Calculated properties

| formula | space group | system | method | remark | result |
|---|---|---|---|---|---|
| Cl diffusion along the Σ5 (001) twist grain boundary in fcc Rh | - | - | DFT (PBEsol) | the same calculation in r2SCAN missed its lab check; may depend on the cell's width | migration barrier of the Cl interstitial or interstitialcy (along [310]) 1.43 eV; migration barrier of the Cl interstitial or interstitialcy (along [-130]) 1.43 eV |
| low-density a-InGaZnO<sub>4</sub> (ρ = 5.53 g/cm³) | - | Zn atom (bonded to 4 O; 3.77 Å from the defect) at interstitial H (charge +1; as a hydroxyl; nearest metals Ga at 2.3 Å, Zn at 2.4 Å, Zn at 2.5 Å, Zn at 2.5 Å and Ga at 2.9 Å) | HSE06 on r²SCAN geometries | such values missed their lab check; a learned potential made the glass; the sign means little, as η is near 1 | quadrupole coupling C_Q of ⁶⁷Zn -29.6 MHz |
| amorphous indium zinc oxide with an atomic In:Zn ratio of 1:1 | - | O atom (bonded to 1 In and 3 Zn at 1.88 to 2.13 Å), pristine, quenched model 7 | LAK on r²SCAN geometries | such values missed their lab check; a learned potential made the glass | quadrupole coupling C_Q of ¹⁷O -1.85 MHz |
| bare Ge(100), with buckled dimers (p(2×2)) | - | one impact of a neutral 50 eV Ar atom, incident along the normal, on a line that passes 0.78 Å from Ge 3.0 Å below the top and 1.28 Å from Ge 4.4 Å below the top, slab at 0 K, depths below the host's highest atom, negative above it | r²SCAN molecular dynamics | one trajectory, not a mean | gain in potential energy (at 0.8 fs) -0.03 eV; gain in potential energy (at 5 fs) -0.01 eV; gain in potential energy (at 9.2 fs) 0.15 eV; gain in potential energy (at 13.4 fs) 0.73 eV; gain in potential energy (at 17.6 fs) 2.51 eV; gain in potential energy (at 22 fs) 6.86 eV |
| m-hafnium(IV) oxide | - | H<sub>i</sub>-O<sub>i</sub>, total spin moment of 1 μB in the -2 charge state and 0 μB in the -3 charge state, with a metastable structure in the -3 charge state | hybrid DFT (HSE06) | one charge is never the lowest (negative U); the pair isn't bound at some charges; one vibration describes it poorly; the host also self-traps holes; such values missed their lab check | emission width at 0 K (hole capture at charge -3) 0.43 eV |
| gaseous NiCl2(NH3) | - | name: amminedichloronickel | binary-encounter-Bethe (BEB) theory on G0W0 levels//ωB97X-D3(BJ) | not checked against measurements | electron-impact ionization rate coefficient (Maxwellian electrons, kT = 2 eV) 3e-16 m³/s; electron-impact ionization rate coefficient (Maxwellian electrons, kT = 3 eV) 2.6e-15 m³/s; electron-impact ionization rate coefficient (Maxwellian electrons, kT = 5 eV) 1.7e-14 m³/s; electron-impact ionization rate coefficient (Maxwellian electrons, kT = 10 eV) 9e-14 m³/s |
| AlSb (aluminium antimonide) | F-43m | Fe<sub>Al</sub>, 1 × 10^20 defects per cm^3, each with charge -1 and 4 unpaired electrons, no phonon scattering by free carriers | r²SCAN + T-matrix and Boltzmann transport | this method missed its lab check on dopants that give free carriers; leaves out scattering by the defect's spin or reorientation | mean phonon-defect scattering rate from the mass change alone (0.5 THz) 0.0039 ns⁻¹; mean phonon-defect scattering rate from the mass change alone (1 THz) 0.086 ns⁻¹; mean phonon-defect scattering rate from the mass change alone (1.5 THz) 1.1 ns⁻¹; mean phonon-defect scattering rate from the mass change alone (2 THz) 4.9 ns⁻¹; mean phonon-defect scattering rate from the mass change alone (3 THz) 3.5 ns⁻¹ |
| reaction Mo((CH3)3CN)2Cl2* → Mo((CH3)3CN)2Cl* + Cl* on Mo(110) precovered with 5.7 CH3 per nm² | - | 1.75 nm² surface supercell | r²SCAN+rVV10//rev-vdW-DF2 | the same calculation in rev-vdW-DF2 missed its lab check on clean surfaces' barriers; the saddle has no imaginary mode on a rigid slab | energy of the transition state relative to the gas-phase reactant -2.69 eV |